Calculated properties

Al6 Ta1 V1 [P4/mmm, no. 123], Ti at the Ta position, 1 in 4
functional: r2SCAN
substitution energy E_sub: -0.31 eV

scheelite-type zirconium silicate, As at the O position, 1 in 16
functional: r2SCAN+D3(BJ)-ATM
substitution energy E_sub: 9.44 eV

Ba2HfFeO6 [Fm-3m], N substituting for O, 1 in 18
functional: PBEsol
substitution energy E_sub: 3.90 eV

Nb2FePtSn2 [Fdd2], P substituting for Sn, 1 in 8
functional: r2SCAN
substitution energy E_sub: 0.22 eV

S1 Se3 Te1 Zn5 [R3m, no. 160], Cl at the S position, 1 in 4
functional: r2SCAN
remark: doubtful
substitution energy E_sub: 1.51 eV

C15 NbCo2 [Fd-3m], Bi substituting for Nb, 1 in 8
functional: HSE06
substitution energy E_sub: 0.95 eV

La1 P1 Pd1 [P6_3/mmc, no. 194], Zn at the Pd position, 1 in 8
functional: r2SCAN-L
remark: doubtful: it includes the strain energy of another functional's geometry
substitution energy E_sub: 1.49 eV

LT-TiPtGe, Y at the Pt position, 1 in 8
functional: TM
remark: doubtful: it includes the strain energy of another functional's geometry
substitution energy E_sub: 5.90 eV

Sc3Pt7Si4 [P-1], Zr substituting for Sc (16-fold site), 1 in 6
functional: r2SCAN
substitution energy E_sub: 0.48 eV

Ca3 Cu2 [P4/mbm, no. 127], Pt at the Cu position, 1 in 12
functional: PBEsol
substitution energy E_sub: -1.95 eV

Ag1 P2 S6 V1, Sb at the P position in a sheet, 1 in 4
functional: HSE06
remark: not the ground state
substitution energy E_sub: 1.42 eV

β-arsenic telluride [R-3m, no. 166], Nb at the Te position (6-fold site), 1 in 21
functional: r2SCAN+rVV10
remark: doubtful: it includes the strain energy of another functional's geometry
substitution energy E_sub: 0.90 eV

HfTa4C5 [I4/m], F substituting for C (next to 2 Hf and 4 Ta), 1 in 15
functional: MS1
remark: doubtful: it includes the strain energy of another functional's geometry
substitution energy E_sub: -1.44 eV

Ag1 C1 Ru1 Y2 [P4/mmm, no. 123], Pt at the Ag position, 1 in 6
functional: PET-MAD-S 1.6 (machine-learned potential)
substitution energy E_sub: -1.71 eV

NbSnS2Se2 [P-3m1], Sb substituting for Sn, 1 in 4
functional: r2SCAN+SOC
remark: doubtful: it includes the strain energy of another functional's geometry
substitution energy E_sub: 1.23 eV

ScIn2GaN4 [Cm], Mg substituting for Sc, 1 in 4
functional: r2SCAN
substitution energy E_sub: 3.31 eV